Computed values

crystal, case, functional, remark, ΔE_TS (vs. separated reactants) [eV], activation energy from the adsorbed state [eV]
amorphous SiO2 with 4.1 OH per nm², "reaction [C7H17NO2Si]H* + Ru(EtCp)2 → [C7H17NO2Si]Ru(EtCp)* + EtCpH (Ru(EtCp)2 = bis(ethylcyclopentadienyl)ruthenium) at a full inhibitor layer of (3-aminopropyl)triethoxysilane (bound by APTES + H* → SiC7H18NO2* + C2H6O; 1.4 per nm²), 1.45 nm² cell", HSE06-D3(BJ)//r2SCAN+rVV10, not checked against measurements; an unconfirmed saddle; one patch of a glass that a learned potential made; the slab has a lower form, 1.91, 2.80